Computed values

Formula  Symmetry  Theory  Result
Zr4Co3Rh  R-3m  r²SCAN  field gradient Vzz (Rh) -1.28 ×10²¹ V/m²; field gradient's asymmetry (Rh) 0.00
BC8 silicon  -  r²SCAN  field gradient Vzz (Si) -1.41 ×10²¹ V/m²; field gradient's asymmetry (Si) 0.00
Zn7Ga4Al  P-3m1  r²SCAN  field gradient Vzz (Al) -0.45 ×10²¹ V/m²; field gradient's asymmetry (Al) 0.00; quadrupole coupling size (Al) 1.60 MHz; highest NQR line (Al) 0.479 MHz
Sr2Rh4InGe3  P-4m2  r²SCAN  field gradient Vzz (Sr) 2.24 ×10²¹ V/m²; field gradient's asymmetry (Sr) 0.09; quadrupole coupling size (Sr) 16.5 MHz; highest NQR line (Sr) 2.75 MHz; field gradient Vzz (In) -4.29 ×10²¹ V/m²; field gradient's asymmetry (In) 0.00
Hf2Ir6B  Fm-3m  r²SCAN  field gradient Vzz (Hf) 0.00 ×10²¹ V/m²; field gradient Vzz (B) 0.00 ×10²¹ V/m²
IrCu$_5$Ga$_2$  Pbam  r²SCAN  field gradient Vzz (Ga) 5.16 ×10²¹ V/m²; field gradient's asymmetry (Ga) 0.01; quadrupole coupling size (Ga) 21.3 MHz; highest NQR line (Ga) 10.7 MHz
NiRuGe$_2$  Pmc2$_1$  r²SCAN  field gradient Vzz (Ni) 2.18 ×10²¹ V/m²; field gradient's asymmetry (Ni) 0.14; quadrupole coupling size (Ni) 8.53 MHz; highest NQR line (Ni) 4.28 MHz; field gradient Vzz (Ru) 7.08 ×10²¹ V/m²; field gradient's asymmetry (Ru) 0.37
KBi$_3$O$_4$Br$_2$  Amm2  r²SCAN  field gradient Vzz (K) 0.55 ×10²¹ V/m²; field gradient's asymmetry (K) 0.44; quadrupole coupling size (K) 0.807 MHz; highest NQR line (K) 0.416 MHz; field gradient Vzz (O) -7.60 ×10²¹ V/m²; field gradient's asymmetry (O) 0.23